Simulation summary

Hf0.5Zr0.5O2 (polar orthorhombic, No. 29) doped with V on 12.5% of cation sites and N on 6.25% of anion sites, cell relaxed to zero stress, single Hf14Zr14V4O60N4 SQS, all units switched together through Pbcm, oxygen penetrating the cation planes | r2SCAN+rVV10 | mean travel of the anions relative to the cations: 0.787 Å | effective charge of an anion over its travel: -2.12 e
Ge-alloyed polar Pca2₁ Hf0.5Zr0.5O2 with Ge on 6.25% of cation sites, (111) film, +1% biaxial strain, Hf15Zr15Ge2O64 SQS cell, homogeneous polarization switching via Pbcm with O crossing the cation planes | r2SCAN+rVV10 | mean travel of the anions relative to the cations: 0.817 Å | effective charge of an anion over its travel: -2.04 e
Pca2₁ ZrO2 with 3.12% Zn on cation sites, compensated by vacancies on 1.56% of O sites, all stresses relaxed to zero, one SQS model Zr31ZnO63, homogeneous (not domain-wall) switching with polar and spacer layers swapped | r2SCAN+rVV10 | mean travel of the anions relative to the cations: 0.544 Å | effective charge of an anion over its travel: -1.97 e
Pca2₁ Hf0.5Zr0.5O2 with 3.12% Ca on cation sites, compensated by vacancies on 1.56% of O sites, (111) epitaxial film, biaxial strain of -2%, alloy modelled by one Zr16Hf15CaO63 SQS, spatially uniform switching where the spacer layers turn polar and the polar layers turn into spacers | r2SCAN+rVV10 | mean travel of the anions relative to the cations: 0.552 Å | effective charge of an anion over its travel: -1.97 e
Pca2₁ Hf0.5Zr0.5O2 with 12.5% Lu on cation sites, compensated by vacancies on 3.12% of O sites, all stresses relaxed to zero, one SQS model Hf14Zr14Lu4O62, homogeneous (not domain-wall) switching with polar and spacer layers swapped | r2SCAN+rVV10 | mean travel of the anions relative to the cations: 0.461 Å | effective charge of an anion over its travel: -1.98 e
polar o-phase of HfO2 (Pca2₁), biaxial strain +1% in the (111) film plane, domain-wall-free switching along the path that swaps polar and spacer layers | r2SCAN+rVV10 | mean travel of the anions relative to the cations: 0.555 Å | effective charge of an anion over its travel: -1.94 e
polar orthorhombic (Pca21) ZrO2 with Gd on 6.25% of the cation sites and compensating vacancies on 1.56% of the O sites, (111) film at +2% biaxial strain, one quasi-random Zr30Gd2O63 cell, uniform polarization reversal with the polar and spacer layers swapping roles | r2SCAN+rVV10 | mean travel of the anions relative to the cations: 0.464 Å | effective charge of an anion over its travel: -1.99 e
Ti-alloyed polar Pca2₁ HfO2 with Ti on 6.25% of cation sites, +1% biaxially strained (111) film, disorder represented by a single Hf30Ti2O64 SQS, concerted polarization flip along the tetragonal pathway | r2SCAN+rVV10 (remark: the tetragonal structure is distorted) | mean travel of the anions relative to the cations: 0.544 Å | effective charge of an anion over its travel: -1.94 e